Computed values

Crystal & Case & Functional & Remark & N solution energy E$_{sol}$ (NH$_3$ as source, H$_2$O as by-product) [eV per N] & Magnitude of the doping-induced change in the vacuum-level step [eV] \\
\hline
substrate-free Hf$_{0.5}$Zr$_{0.5}$O$_2$ film 6 cation layers thick, cut parallel to the (111) plane of the monoclinic P21/c crystal & Hf and Zr in alternate planes, bare, doped with 2 N for O and 1 O vacancy per 49 Å² cell, dopants in the middle layers & r2SCAN on r2SCAN+rVV10 geometries & not checked against measurements & 3.243 & 0.00 \\